## low quartz (SiO2), Li(i)–B(Si), charge -1, spin 1/2, about C1 symmetry, nucleus: Li with 3 O at 1.86 to 2.09 Å, 1 B at 2.42 Å and 1 Si at 2.60 Å, part of the defect, 2.6 Å from the atom with the most spin
DD-PBE0 on HSE06 geometries results
remark: this charge is never the stable one
isotropic hyperfine constant a(⁷Li): 46.4 MHz
anisotropic ⁷Li hyperfine constant b (A∥ = a + 2b): 4.23 MHz
e²qQ/h for ⁷Li: 0.15 MHz
atomic spin population (Voronoi partitioning): 0.191 electrons